compound	space group	system	theory	remark	heat of formation [eV/atom]
tetragonal MoRu₂Ni	P4/mmm, #123	-	HSE06 hybrid DFT	doubtful: it includes the strain energy of another functional's geometry	0.02
orthorhombic TiNiSi₄	F222, #22	-	r²SCAN+rVV10	-	-0.14
CdHg4Se5	I-4	-	vdW-DF2	-	-0.13
PbGeP2	I-42d	-	r2SCAN meta-GGA	-	0.08
triclinic YScAlIn₃Te₆	P1, #1	-	BEEF-vdW	doubtful: it includes the strain energy of another functional's geometry	-0.68
tetragonal RbKTiCl₆	I-4, #82	-	HSE06 hybrid DFT	-	-1.95
tetragonal Na₂H₄InO₄Br	P4/nmm, #129	-	r2SCAN meta-GGA	-	-1.45
LiAgAl2Sn2Se8	Imm2	-	DFT-LDA	doubtful: it includes the strain energy of another functional's geometry	-0.61
cubic LuNi₄Cu₃O₁₂	Im-3, #204	-	GGA-PBEsol	-	-1.10
trigonal HfNbSe₂Te₂	P3m1, #156	-	rVV10	-	-0.76
monoclinic SrTeF₆	C2/m, #12	-	optB88-vdW	doubtful: it includes the strain energy of another functional's geometry	-2.80
tetragonal CsBe₄As₃	P4/mmm, #123	-	SevenNet-0 (machine-learned potential)	-	-0.30
monoclinic Sn₆H₁₈F₂N₂Pd	C2/m, #12	-	mBEEF	doubtful: it includes the strain energy of another functional's geometry	-0.04
CuCd2InSe4	Cm	-	SOGGA	-	-0.42
monoclinic Mo₃AgO₈	C2/m, #12	-	GGA-PBEsol	-	-1.71
trigonal W₂VS₅Te	P3m1, #156	-	DFT-LDA	doubtful: it includes the strain energy of another functional's geometry	-0.83
tetragonal Ti₂TaAl	P4/mmm, #123	-	rSCAN	-	-0.23
hexagonal ZrNi₇	P-6m2, #187	-	r2SCAN meta-GGA	-	-0.09
tetragonal Co₅Al₄Sn	P4/mmm, #123	-	r2SCAN meta-GGA	-	-0.33
tetragonal Sr₂FePbO₆	I4/m, #87	-	HSE06 hybrid DFT	not the ground state; doubtful: it includes the strain energy of another functional's geometry	-1.79
MgCd2Zn3Te6	Pmm2	-	GGA-PBEsol	-	-0.45
monoclinic ordered Hf₀.₈Zr₀.₂S₁.₆Te₀.₄	C2/m, #12	-	r²SCAN+D3(BJ)	-	-1.68
orthorhombic UIrPb₂	Immm, #71	-	MS1	doubtful: it includes the strain energy of another functional's geometry	0.21
orthorhombic MoMn₃	Cmcm, #63	-	GGA-PBEsol	-	0.08
orthorhombic YCu₃Al₂	Cmmm, #65	-	r2SCAN meta-GGA	-	-0.45
orthorhombic Cu₂ZnGeTe₃Se	Amm2, #38	Cm order with 42% unlike pairs	GGA-PBEsol	-	-0.17
rhombohedral Ga₇P₂Bi₄Sb	R3m, #160	-	PET-OMAD-S (machine-learned potential)	-	-0.02
orthorhombic LiCuN	Pmn2₁, #31	-	DFT-LDA	doubtful: it includes the strain energy of another functional's geometry	-0.12
trigonal RuCo₃Ni₄Ge₄	P3m1, #156	-	r2SCAN meta-GGA	-	-0.09
rhombohedral KClF₆	R-3m, #166	-	GGA-PBEsol	-	-1.28
Rb2CdSnTe4	I-42m	-	GGA-PBEsol	-	-0.62
cubic Ti₇GaN₂	Fm-3m, #225	-	AM05	-	-0.93